Simulation summary

trimethylgallium adsorbed on an adsorbate-free W(110) surface, adsorbed as the whole molecule, 0.88 per square nanometre by rev-vdW-DF2 (remark: at best metastable, as a reacted form is lower in r2SCAN+rVV10) -> shortest bond length between an Ga atom of the adsorbate and an W atom of the surface 2.73 Å